DFT results

| crystal | symmetry | theory | γ_surf [J/m^2] |
|---|---|---|---|
| (20-1)-oriented InSn2S4 surface | No. 12 | r²SCAN+rVV10 | 0.15 |